perovskite CaMnO3 [Pnma] by PBE (remark: not the ground state) → largest on-site spin moment 2.686 Bohr magnetons [lab value: ordered moment = 2.75 μB (orthorhombic perovskite, for Mn)]
PtCo3Ge2Si2 [Amm2] by PBEsol (remark: doubtful: it includes the strain energy of another functional's geometry) → E_f -0.3 eV per atom
ordered Ga0.5Al0.5As0.5P0.5 [Pm], -1.5% [010] uniaxial strain by GLLB-SC → reciprocal of the direction-averaged inverse hole effective mass 0.259 m₀
Pb3Ru2O7 [I4/mmm] by LAK (remark: doubtful) → largest on-site spin moment 1.401 Bohr magnetons